Calculated properties

Crystal; Symmetry; System; Theory; Remark; Result
Cd2Hg2STe3; Pmm2; Se-for-Te substitution (site 1 of 3), 1 of 12 replaced; PBEsol+D3(BJ); -; calculated gap between the highest occupied and lowest unoccupied levels 0.000 eV
Li4NpO5; I4/m; -; HISS; -; "calculated gap between the highest occupied and lowest unoccupied levels 4.739 eV; largest on-site spin moment 0.992 Bohr magnetons"
Chevrel-phase Mo3Te4; -; Bi-for-Mo substitution, 1 of 12 replaced; r2SCAN+rVV10; -; calculated gap between the highest occupied and lowest unoccupied levels 0.000 eV
LaTiP2O8; C2; N-for-O substitution (site 4 of 4), 1 of 32 replaced; HSE06; -; "calculated gap between the highest occupied and lowest unoccupied levels 2.537 eV; net spin magnetic moment per cell 3 Bohr magnetons; largest on-site spin moment 0.755 Bohr magnetons"
LaAgInGa; F-43m; -; r²SCAN; -; calculated gap between the highest occupied and lowest unoccupied levels 0.000 eV
α-arsenic(III) telluride; -; Bi-for-Te substitution (site 1 of 3), dopant: Bi, 5.56%; LDA; -; calculated gap between the highest occupied and lowest unoccupied levels 0.000 eV
In5AlP5Sb; P3m1; -; HSE06; -; "calculated gap between the highest occupied and lowest unoccupied levels 0.142 eV; calculated largest energy gap near the Fermi level 0.252 eV"
Cd7SnS2Se6; P1; neutral Cd-site vacancy (site 5 of 7), 32-atom simulation cell; LDA; -; calculated gap between the highest occupied and lowest unoccupied levels 0.000 eV
MnGeN2; Pna21; Al substituting for Ge, 1 in 8; HSE06; -; calculated gap between the highest occupied and lowest unoccupied levels 0.000 eV
La2FeSnO6; R-3; Zr-for-La substitution, 1 of 6 replaced; BEEF-vdW; not the ground state; calculated gap between the highest occupied and lowest unoccupied levels 0.021 eV
SrRh2P2; P3221; Fe substituting for Rh (site 2 of 2), 1 in 12; LDA; -; calculated gap between the highest occupied and lowest unoccupied levels 0.000 eV
ordered InP0.5As0.5; Cc; neutral P-site vacancy (site 2 of 2), 32-atom simulation cell; HSE06; -; calculated gap between the highest occupied and lowest unoccupied levels 0.000 eV